When monoclinic V5CrGa3N3 [C2/m, #12] is calculated with r2SCAN+DMFT at 600 K, paramagnetic, the DMFT instantaneous local magnetic moment is 2.5 μB and the DMFT bandgap Eg in the PM phase is 0.0 eV.
We ran r2SCAN+DMFT at 600 K, paramagnetic on rhombohedral BiNi4O8 [R-3m, #166] and found that its DMFT instantaneous local magnetic moment is 1.82 μB, its long-time local moment from DMFT is 1.75 μB and its DMFT bandgap Eg in the PM phase is 0.0 eV.
We ran r2SCAN+DMFT at 600 K with a fixed double counting, paramagnetic on orthorhombic ordered CrMn2Ge0.5Si0.5C [Amm2, #38] (double counting: fixed, bands: r2scan, kelvin: 600) and found that its DMFT instantaneous local magnetic moment is 2.41 μB.